Simulation summary

compound, space group, method, remark, E_form [eV atom⁻¹]
SrCaNb2O6, P4/mmm, DFT-PBE, doubtful: it includes the strain energy of another functional's geometry, -2.76
SrGdCu10, P6/mmm, DFT-PBE, -, -0.12